DFT results

## CFO* → CF* + O* on Rh(100)
optB88-vdW//rev-vdW-DF2 results
remark: not checked against measurements
energy change of the surface reaction, each species adsorbed on its own: -0.03 eV

## rutile GeO2 (space group P42/mnm), interstitial Ti
r2SCAN results
Bader charge on Ti for defect charge state q = +4: 2.27 e
Bader charge on Ti for defect charge state q = +2: 2.00 e

## HfSiO4 (space group I41/amd), B on Si's site next to P on Si's site, charge 0, Cs symmetry
r2SCAN results
average distance between the defect P atom and 4 neighboring O atoms: 1.539 Å
average distance between the defect B atom and 4 neighboring O atoms: 1.511 Å
total spin moment m<sub>spin</sub>: 0 μ_B

## gaseous CoO(CH2CHCH2)(CO)2
ωB97M-V//ωB97X-D3(BJ) results
remark: a species has a lower, rearranged form
spin multiplicity of the ground state: 3

## hydroxylated monoclinic HfO2(-111), with 2.3 terminal OH and 2.3 bridging OH per nm², reaction O-H* + SiH(NMe2)3 → O-SiH(NMe2)2* + HNMe2 (first ligand exchange), 1.31 nm² cell
r2SCAN+rVV10 results
remark: other bonds change too
slab HOMO energy vs. vacuum after reaction (any gas-phase product removed): -4.98 eV
position of the reacted slab's lowest empty electronic state relative to E<sub>vac</sub> after release of any product gas: -1.73 eV
change in outward dipole moment per cell from the pre-reaction to the post-reaction surface (any gaseous product removed): 0.32 e Å

## ordered Ga<sub>0.25</sub>Al<sub>0.75</sub>P (space group P-43m, No. 215), F<sub>P</sub>, alloy with an ordered atomic arrangement
DD-RSH-CAM results
transition level ε(2+/0) measured from the VBM: 1.14 eV
transition level ε(2+/0) measured down from the CBM: 1.32 eV

## ordered Hf<sub>0.5</sub>Zr<sub>0.5</sub>O<sub>2</sub> (space group Pc, No. 7), C<sub>O</sub>–W<sub>Hf</sub>, ordered alloy, lowest-energy configuration for each charge state
DD-r2SCAN results
remark: not checked against measurements
P<sub>min</sub> (q = 0), lowest principal value of the elastic dipole tensor P<sub>ij</sub> (P > 0 for expansion): -4.5 eV
middle principal value of the elastic dipole tensor P<sub>ij</sub> at q = 0 (positive = expands the crystal): -0.6 eV
maximum eigenvalue of the elastic dipole tensor P<sub>ij</sub> for q = 0 (positive = expansive): 4.0 eV

## reaction Ni(tmeda)Cl* + Al(CH3)3Cl* → Ni(tmeda)(CH3)Cl* + Al(CH3)2Cl* on Al-terminated Ni2Al3(10-11), tmeda: tetramethylethylenediamine
harmonic transition-state theory on rev-vdW-DF2 results
remark: this method missed its lab check on barriers
log10 k<sub>fwd</sub> (s⁻¹ per site, unit coverages) at 200 °C: 0.7
log10 k<sub>fwd</sub> (s⁻¹ per site, unit coverages) at 300 °C: 2.8
log10 k<sub>fwd</sub> (s⁻¹ per site, unit coverages) at 400 °C: 4.2

## Al1 N1, B<sub>Al</sub>–B<sub>Al</sub>, charge -1, spin 1/2, about C1 symmetry, nucleus: Al with 4 N at 1.89 to 1.94 Å, 2.47 Å from the atom with the most spin
DD-PBE0 on HSE06 geometries results
remark: this charge is never the stable one
e²qQ/h of ²⁷Al: -2.06 MHz
net spin within the atom's Voronoi cell: 0.073 electrons

## α-cristobalite SiO<sub>2</sub>(101) surface with 4.9 single silanol groups per nm², Zn atom (in CH3O3Zn; bonded to 2 O, and to 2 O of the surface) of the adsorbed product of the step O-ZnMe* + O3 → O-Zn(OOOMe)* (earlier: ZnMe2 binds at O-H and loses Me as CH4), coverage = 0.61/nm2
PBEsol ΔSCF on r2SCAN+rVV10 geometries results
remark: not checked against measurements; the product may have lower forms
core-level Zn 2p3/2 binding-energy shift (relative to Zn bonded to 2 C in gaseous ZnMe2): -0.56 eV

## reaction Cu(P(CH3)3)(acac)(g) + 11/2 O3(g) → Cu(s) + CH3C(O)CHO(g) + P(CH3)3(g) + 2 CO2(g) + 11/2 O2(g) + 3/2 H2O(g), acac: acetylacetonate
r2SCAN+rVV10//rev-vdW-DF2 results
remark: this method missed its lab check, putting depositions too far uphill
electronic energy change of the reaction, ΔE: -19.73 eV
reaction free energy at 200 °C with each gas at 1 bar: -22.91 eV
reaction free energy at 300 °C with each gas at 1 bar: -23.57 eV
reaction free energy at 400 °C with each gas at 1 bar: -24.21 eV

## Ni(tmeda)Cl2 adsorbed on Al-terminated NiAl(100), tmeda: tetramethylethylenediamine
optB88-vdW//rev-vdW-DF2 results
remark: the same calculation in rev-vdW-DF2 missed its lab check; some starts fell apart, so it may be short-lived
energy of adsorption (negative = exothermic): -5.31 eV
formation energy referenced to solid Ni and gas-phase CH<sub>4</sub>, NH<sub>3</sub>, HCl and H<sub>2</sub>: -0.44 eV

## gaseous RhOCl(PF3)2
ωB97M-V//ωB97X-D3(BJ) results
remark: the singlet is spin-contaminated, so the true gap may be twice this; a species has a lower, rearranged form
S–T gap (E<sub>singlet</sub> − E<sub>triplet</sub>): 29.5 kJ/mol

## Ti-substituted Pbca ZrO<sub>2</sub> (antipolar orthorhombic), Ti/(all cations) = 12.5%, lattice-matched to the polar phase's (001) plane under 0% biaxial strain, own minimum-energy orientation, cation disorder from a single Zr<sub>28</sub>Ti<sub>4</sub>O<sub>64</sub> SQS
r2SCAN+rVV10 results
remark: not checked against measurements
calculated bandgap energy (counting any defect levels): 3.34 eV

## α-Al<sub>2</sub>O<sub>3</sub> (space group R-3c, No. 167), Ga<sub>Al</sub>–v<sub>O</sub>, charge +1, spin 1/2, about C1 symmetry, nucleus: O with 4 Al at 1.88 to 1.96 Å, 3.13 Å from the atom with the most spin
DD-PBE0 on HSE06 geometries results
remark: this charge is never the stable one
¹⁷O isotropic hyperfine coupling constant: -19.5 MHz
¹⁷O anisotropic HFCC A<sub>aniso</sub> (A∥ = A<sub>iso</sub> + 2A_aniso): -4.42 MHz
electric quadrupole interaction constant eQV_zz/h of O-17: 2.70 MHz
net spin within the atom's Voronoi cell: 0.035 electrons

## cubic Y<sub>2</sub>O<sub>3</sub>, Si<sub>Y</sub>, charge 0, spin 1/2, on the Y site with 6 O at a mean 2.28 Å, about C1 symmetry, nucleus: O with 4 Y at 2.23 to 2.30 Å, 4.26 Å from the atom with the most spin, mean of 2 alike
PBEsol on HSE06 geometries results
remark: this charge is never the stable one
¹⁷O isotropic hyperfine coupling constant: -16.0 MHz
¹⁷O anisotropic HFCC A<sub>aniso</sub> (A∥ = A<sub>iso</sub> + 2A_aniso): -2.73 MHz
electric quadrupole interaction constant eQV_zz/h of O-17: -0.96 MHz
net spin within the atom's Voronoi cell: 0.057 electrons

## reaction in water in which peracetic acid oxidizes the Si–Si bond of Si(OH)<sub>3</sub>–SiF<sub>3</sub> (a molecular model of silicon), 3 extra explicit H2O, [etchant] = 1 M, multistep oxidation pathway
ωB97M-V/SMD//B3LYP-D4 results
remark: this method missed its lab check
activation free energy at 25 °C (largest rise from the reactants or any earlier minimum): 31.6 kJ/mol
log10 of the Eyring rate constant per bond (s⁻¹) at 25 °C and 1 M etchant: 7.3
log_10 of the second-order transition-state theory rate constant per bond in M⁻¹ s⁻¹ (25 °C, dilute limit): 7.3

## Y-doped InAs (F-43m, 5.6×10²⁰ cm⁻³, 3.12% of In sites substituted), periodically arranged neutral impurities, cell dimensions from r2SCAN+rVV10 for the undoped crystal, no spin-orbit interaction
HSE06 on r2SCAN geometries results
remark: not checked against measurements
host-core-aligned shift of the valence band maximum (VBM) with doping: -0.067 eV
spectral weight retained by the valence band edge: 97 %
yttrium character of the valence band edge: 2.2 %
conduction-band shift ΔE<sub>c</sub> relative to the undoped crystal, aligned at the host cores: 0.086 eV
retained spectral weight at the conduction band minimum (CBM): 94 %
yttrium character of the conduction band edge: 0.4 %

## the gas-phase ligand exchange RuF5 + SiH(CH3)3 → RuHF4 + SiF(CH3)3
ωB97X-D3(BJ) results
molar reaction entropy Δ<sub>r</sub>S at T = 298 K and p = 1 bar: 3.2 J/(mol K)
ΣZPE(products) − ΣZPE(reactants): -1.0 kJ/mol

## gaseous TaCl4(NiPr2)⁺, doublet, cation of: tetrachloro(diisopropylamido)tantalum
ωB97X-D3(BJ) results
remark: the ion is at best metastable
highest Hirshfeld-partitioned spin population at a single Cl center: 0.06
Hirshfeld spin population on the diisopropylamido ligand: 0.90

## freestanding (101)-oriented ZrO<sub>2</sub> thin film 8 cation layers thick, cut from the ferroelectric orthorhombic Pca2_1 phase, P ∥ c, 3 NH<sub>3</sub>(ads) per face, 37 Å² cell
r2SCAN+rVV10 results
remark: not checked against measurements; it may have no barrier to the lower form; sensitive to the arrangement of H; only metastable; the k-mesh can miss a band edge
E<sub>vac</sub> − E<sub>CBM</sub>(bulk) at the negative polar face: 1.00 eV

## the reaction Ta(CH3)3Cl2* → Ta(CH2)(CH3)2Cl2* + H* on Al-terminated Al3Ta(110) precovered with 3.6 CH3CH(CH2)CH3 per nm², 1.4 nm² cell
r2SCAN+rVV10//rev-vdW-DF2 results
remark: the same calculation in rev-vdW-DF2 missed its lab check on clean surfaces' barriers; the layer rearranges into a higher form than its reference, and a lower one may exist; it binds differently on the clean surface
ΔE<sub>TS</sub> relative to the clean surface (gas-phase reference for both): 0.94 eV

## the gas-phase protolysis RuCl4 + N2H4 → Ru(NH2NH)Cl3 + HCl
ωB97X-D3(BJ) results
remark: a ground state's spin is unsure
molar reaction entropy Δ<sub>r</sub>S at T = 298 K and p = 1 bar: -8.4 J/(mol K)
ΣZPE(products) − ΣZPE(reactants): -7.3 kJ/mol

## amorphous oxide with a metal composition of In:Ga:Zn = 3:2:1, O atom (bonded to 3 In and 1 Ga; 3.57 Å from the defect) at interstitial H (charge +1; as a hydroxyl; nearest metals In at 2.6 Å, In at 2.6 Å, Ga at 2.6 Å, Ga at 2.7 Å and In at 3.0 Å)
HSE06 on r2SCAN geometries results
remark: such values missed their lab check; a learned potential made the glass
NQCC C_Q for ¹⁷O: -2.70 MHz

## 2-atom Sn cluster on the bare TiC(100) surface, lowest total energy among the structures sampled, no cluster-surface reaction
PBEsol results
remark: the same calculation in r2SCAN+rVV10 missed its lab check
energy per atom to break the cluster up completely into isolated adatoms on the surface: 0.63 eV
binding energy of one atom to the rest of the adsorbed cluster, relative to an isolated adatom (positive if bound): 1.26 eV

## ZrO<sub>2</sub> on Al<sub>2</sub>O<sub>3</sub> (both amorphous), O atom (bonded to 3 Zr at 2.02 to 2.21 Å; 2.3 Å from the defect's centre; 0.7 Å into the amorphous ZrO2 from the interface) at an O vacancy (charge 0; 1.8 Å into the amorphous ZrO2 from the interface) in a stack
PBEsol ΔSCF on HSE06 geometries results
remark: atoms' shifts narrowly missed their lab check; one small model of the interface
ΔBE(O 1s) vs. the interior mean of defect-free amorphous ZrO<sub>2</sub>: 0.08 eV
initial-state (IS) core-level shift ΔE<sub>IS</sub> of O 1s, with the mean binding energy inside the defect-free amorphous ZrO<sub>2</sub> taken as zero: 0.18 eV
final-state term in ΔE<sub>B</sub>(O 1s), taking the interior mean of the defect-free amorphous ZrO<sub>2</sub> as zero: -0.10 eV

## Al3 Ru2 (space group I4/mmm, No. 139), Ag<sub>Ru</sub>
PBEsol on r2SCAN geometries results
remark: not checked against measurements
defect formation energy of dissolved Ag, chemical potentials fixed by bulk Ag and bulk Ru: 1.27 eV

## single Si vacancy in the near-interface region of SiO<sub>2</sub> on (111)-oriented Si, 4.9 Å into the Si from interface 1, Si coordination 4
r2SCAN results
remark: one site in one model; shallow levels aren't counted; a nearby site is lower; a lower state of another sort isn't counted
equilibrium charge state at E<sub>F</sub> = E<sub>VBM</sub> of Si: 0.00 e
most stable charge state for a Fermi level at the Si conduction-band edge: -1 e

## amorphous Ga-Zn oxide (Ga:Zn = 2:1), Ga atom (bonded to 4 O; 3.50 Å from the defect) at interstitial H (charge -1; as a hydroxyl; nearest metals Ga at 2.5 Å, Zn at 2.5 Å, Zn at 2.5 Å, Ga at 3.0 Å and Ga at 3.0 Å)
r2SCAN results
remark: not checked against measurements; a learned potential made the glass; metals trap two of the electrons; includes a lasting rearrangement of the glass; without the cell's charged background, about 0.2 eV higher per unit of positive charge; with the core hole its sign may differ
initial-state ΔBE(Ga 1s) vs. the Ga mean in the defect-free film: -0.12 eV
initial-state contribution to the Ga 1s binding energy shift, referenced to the same atom with no defect present: 0.07 eV

## HfO<sub>2</sub> (polar orthorhombic Pca2₁) doped with Tb on 6.25% of the cation sublattice and charge-balanced by vacancies on 1.56% of O sites, σ = 0, single SQS configuration, Hf<sub>30</sub>Tb<sub>2</sub>O<sub>63</sub>
r2SCAN+rVV10 results
V/N<sub>cation</sub>: 33.53 Å³
mean polar off-site displacement of the anion sublattice from fluorite: 0.274 Å

## OH-terminated amorphous InGaZnO<sub>4</sub> (6.9 OH/nm²), reaction O-Hf(NEtMe)3* + H2O → O-Hf(NEtMe)2(OH)* + HNEtMe (co-reactant's ligand exchange; following O-H* + Hf(NEtMe)4 → O-Hf(NEtMe)3* + HNEtMe; the grafted Hf is bonded to two O of the surface), 1.16 nm² simulation cell
r2SCAN+rVV10 results
remark: not checked against measurements; one patch of a glass that a learned potential made; the reference surface relaxed to a lower form
adsorption energy before reaction (negative if bound): -0.95 eV
E(separated products) − E(separated reactants): -0.29 eV
overall reaction energy at the best site found, separated reactants to separated products: -0.78 eV
energy change from separated reactants to products still adsorbed on the surface: -1.29 eV
product desorption energy: 1.00 eV

## amorphous oxide with a metal composition of In:Ga:Zn = 2:1:1, O atom (neighbours Ga at 1.82 Å (which has 4 O), In at 2.25 Å (6 O), In at 2.31 Å (6 O), In at 2.39 Å (6 O); 2.19 Å from the defect) at an O vacancy (charge +2; the missing O was bonded to 2 In and 1 Ga; nearest metals In at 2.0 Å, In at 2.3 Å, Ga at 2.5 Å, In at 3.1 Å and In at 3.4 Å)
HSE06 on r2SCAN geometries results
remark: such values missed their lab check; a learned potential made the glass; includes a lasting rearrangement of the glass
NQCC C_Q for ¹⁷O: -3.61 MHz
quadrupolar asymmetry parameter η<sub>Q</sub>: 0.71